Simulation summary

GGA-PBE gives a sheet of MoSe2 an ionization potential of 5.32 eV.

WC gives a two-dimensional structure of GeS an ionization potential of 5.13 eV.

RPBE predicts that a sheet of Sc2As2SeS3Te2 (on the lattice of Sc2Sb2SeS3Te2) (remark: doubtful) has an ionization potential of 5.94 eV.

HSE06+D3(BJ) gives a two-dimensional structure of AsSbSTe2 (remark: doubtful) an ionization potential of 6.00 eV.